ZnInGaO$_{4}$ (space group R3m, rhombohedral), boron-on-indium substitution, ordered model, charge +3, 1 unpaired electron, B relaxed off the site by PBEsol → minimum principal value of the onsite force-constant tensor Φ$_{ii}$ of the boron atom 21.3 eV/Å², on-site force constant of B along the intermediate principal axis 24.3 eV/Å², B self-force constant along the stiffest principal axis 27.9 eV/Å²